DFT results

With DFT-r2SCAN, we obtain for potassium hydrogen sulfate (KHSO4) in P2_12_12_1, No. 19 a calculated band gap Eg of 6.27 eV.
Calculations on rubidium hexafluorotantalate (RbTaF6) in Cmcm, No. 63 with DFT-PBE yield a calculated band gap Eg of 6.54 eV.
With DFT-r2SCAN, we obtain for cesium hexafluoroarsenate (CsAsF6) in R-3m, No. 166 a calculated band gap Eg of 6.63 eV.
With DFT-PBE, we obtain for Bi3Ca2Cs3Sr in Cmme, No. 67 a calculated band gap Eg of 0.88 eV.
Calculations on Rb2MgGeTe4 in I-42m with DFT-HSE06 yield a calculated band gap Eg of 1.52 eV.
Calculations on Cs2LiAlF6 in P-3m1 with DFT-HSE06 yield a calculated band gap Eg of 9.38 eV.
Calculations on BiF4Tl in R-3m, No. 166 with G0W0 with spin-orbit coupling yield a calculated band gap Eg of 5.92 eV.
With DFT-HSE06, we obtain for AuO6Sr2Ta in I4/m, No. 87 a calculated band gap Eg of 2.08 eV.